Simulation summary

| Compound | Space group | System | Functional | Remark | Result |
|---|---|---|---|---|---|
| TiGeO4 | I41/amd | - | DFT-r2SCAN | doubtful | mh* (harmonic average over directions) 1.390 mₑ |
| CsAlS2 | R-3m | - | DFT-r2SCAN | - | mh* (harmonic average over directions) 0.725 mₑ |
| C2H8IN | C2/m | - | rVV10 | doubtful | mh* (harmonic average over directions) 1.687 mₑ |
| ordered In0.875Ga0.125Se0.625S0.375 | P3m1 | - | optB86b-vdW | - | mh* (harmonic average over directions) 0.240 mₑ |
| ScHI2 | R3m | applied [1-100]–[0001] shear of +3% | r2SCAN+D3(BJ) | - | mh* (harmonic average over directions) 0.998 mₑ; energy difference ΔE with respect to the unstrained lattice 0.527 meV per atom; tangential stress 0.251 GPa |
| ordered GeS0.5Se0.5 | Pmc2_1 | - | r2SCAN+rVV10 | doubtful | mh* (harmonic average over directions) 1.207 mₑ |
| PbHgS2 | P3m1 | at 2 GPa | DFT-PBEsol | - | mh* (harmonic average over directions) 0.607 mₑ |
| NaScTe2 | R-3m | - | DFT-r2SCAN | - | mh* (harmonic average over directions) 0.307 mₑ; Hill shear modulus 22.46 GPa; isotropic Young's modulus in the Voigt–Reuss–Hill (VRH) scheme 55.61 GPa; elastic stiffness coefficient c11 75.45 GPa; elastic stiffness coefficient c12 19.94 GPa |